formula & system & functional & remark & BE(Br 3d5/2) relative to E_vac of the surface prior to adsorption (single-line experimental calibration) [eV] \\
\hline
a-SiO2 with OH coverage of 4.1 nm⁻² & Br atom (in AlBr; bonded to Al) of the adsorbed product of the step O-H* + O-AlBr2* → (O)2AlBr* + HBr (earlier: AlBr3 monomer binds at O-H and loses Br as HBr), coverage 0.69 per nm² & HSE06 ΔSCF on r2SCAN+rVV10 geometries & its lab check passed, but had no case like this; one small patch, and a learned potential made the glass; the surface is metastable, as it has a lower form; the product may have lower forms & 75.14 \\